Calculated properties

Q: What does r²SCAN give for an ordered alloy with Ga on 1 of 4 In sites in InP in F-43m (charge-neutral In3GaP4 cell with P-43m symmetry, under [111] uniaxial tensile stress, remaining stresses zero) (remark: not checked against measurements; earlier instabilities weren't tested)?
A: The ideal tensile strength (first peak of the true stress) is 12.3 GPa, the engineering tensile strain at the peak stress is 14.1 % and the change in the ideal tensile strength from the pure host's is -2.5 %.